Crystal; System; Functional; Remark; ΔBE (Hf 4f, Fermi-referenced solid minus vacuum-referenced HfF4 gas) [eV]
TiN(001)–monoclinic HfO2(010)–TiN(001) sandwich structure; "Hf atom (bonded to 4 O at 2.02 to 2.30 Å, 1 C at 2.06 Å and 1 N at 2.19 Å; bonded to the added C; 2.3 Å into the monoclinic HfO2(010) from the electrode's outer plane) at C on O's site (2.2 Å into the monoclinic HfO2(010) from the electrode's outer plane) in a stack"; LAK ΔSCF on r²SCAN geometries; "atoms' shifts narrowly missed their lab check; one small model of the interface; the stack has a lower, rebuilt form; includes a wider rearrangement of the stack; the oxide's binding energies are probably too high"; -9.32